We ran optB88-vdW//rev-vdW-DF2 on the reaction Pt(CH3)2(CO)* → Pt(CH3)(CO)* + CH3* on Pt(111) (remark: this method puts whole depositions too far uphill) and found that its reaction energy (each species adsorbed separately) is -0.26 eV.
When a regular Si-Si bond near the interface of SiO2 on relaxed Si0.5Ge0.5(001) (0.7 Å into the Si0.5Ge0.5 from interface 2, at a site bonded to 1 Ge + 1 O + 2 Si, Fermi level at the VBM of Si0.5Ge0.5) is calculated with HSE06 (remark: one site in one model; not checked against measurements), the formation energy from the neutral site as built (charge 0) is 0.00 eV.
When Zn replacing Ga neighboring O replacing As in GaAs (charge 0, C3v symmetry, local vibrational mode: the highest of 2, 2-fold degenerate) is calculated with r2SCAN, the share of the mode's kinetic energy (on the defect's O) is 0.92, the share of the mode's kinetic energy (on a Ga 2.02 Å from the defect's O, the highest in share of 3 such) is 0.02, the share of the mode's kinetic energy (on a Ga 2.02 Å from the defect's O, the 2nd highest in share of 3 such) is 0.02 and the share of the mode's kinetic energy (on a Ga 2.02 Å from the defect's O, the 3rd highest in share of 3 such) is 0.02.
We ran transition-state theory on RPBE//r2SCAN+rVV10 on the reaction O-H* + SiH2Me2 → O-SiHMe2* + H2 (first ligand exchange) on α-cristobalite SiO2(101) with 4.9 single silanols per nm² (1.63 nm² cell) (remark: r2SCAN+rVV10 missed its lab check on barriers) and found that its log10 of the rate of crossing the barrier in s⁻¹ (from the gas at 1 Torr, per free site, 100 °C) is -24.1, its log10 of the rate of crossing the barrier in s⁻¹ (from the gas at 1 Torr, per free site, 200 °C) is -18.7, its log10 of the rate of crossing the barrier in s⁻¹ (from the gas at 1 Torr, per free site, 300 °C) is -15.2 and its log10 of the rate of crossing the barrier in s⁻¹ (from the gas at 1 Torr, per free site, 400 °C) is -12.7.
We ran RPBE on r2SCAN geometries on Y replacing Si in Ni3Si (Pm-3m, No. 221) (element-rich limits at μi = μi(pure element) or where a vacancy formation energy reaches zero, other compounds neglected) (remark: not checked against measurements) and found that its solution energy (Ni-rich, Y from bulk Y) is 0.17 eV and its solution energy (Si-rich, Y from bulk Y) is 1.87 eV.
We ran RPBE + defect scattering theory on a Li monovacancy neighboring an interstitial C atom in Al3Li (Pm-3m, No. 221) (remark: not checked against measurements; probably only metastable against splitting into two defects) and found that its residual resistivity in the dilute limit is 10.3 μΩ cm per at.%.
When a polar tetragonal (P4mm) BaTiO3(001) slab between the (001) faces of two short-circuited platinum electrodes (17 cation planes thick, ending in TiO2, fcc Pt strained to fit the film, abrupt single-domain model, with Hf in place of all the outermost cations at its top interface, polarized toward the top interface, reached by spontaneous reversal from the opposite polarity, at the interface that the polarization points toward) is calculated with r2SCAN+rVV10 (remark: not checked against measurements), the distance from the film's outermost cations to the electrode's first plane is 2.15 Å, the buckling of the electrode's first plane is 0.00 Å, the Bader charge of the nearer half of the electrode is -2.00 e/nm², the mean Bader charge of the film's outermost O is -1.24 e and the greatest height of the film's O beyond its outermost cations is -0.34 Å.
We ran r2SCAN on an O atom (bonded to 3 In; 2.05 Å from the defect) at interstitial H (charge +1; as a hydroxyl; nearest metals Zn at 2.3 Å, In at 2.4 Å, In at 2.6 Å, In at 2.7 Å and In at 3.5 Å) in amorphous InGaZnO_x (In/Ga/Zn molar ratio 3/2/1) (remark: not checked against measurements; a learned potential made the glass; without the cell's charged background, about 0.2 eV higher per unit of positive charge; with the core hole its sign may differ) and found that its initial-state O 1s binding-energy shift (relative to its element's mean in the defect-free film) is 0.18 eV and its initial-state O 1s binding-energy shift (relative to the same atom without the defect) is 0.32 eV.